Calculated properties

Co2FeVO6 (space group P-1); r2SCAN; net spin moment: 0.00 Bohr magnetons per atom
CaMn₂As₂ (space group P3̄m1), (0001)-plane biaxial strain: -2%; rSCAN; net spin moment: 0.00 Bohr magnetons per atom
MnCo4Ni11Al4 (space group P4/mmm); PBE; net spin moment: 0.22 Bohr magnetons per atom
MnCoNi₆ (space group R3̄m), at 4 GPa; PBEsol; net spin moment: 0.98 Bohr magnetons per atom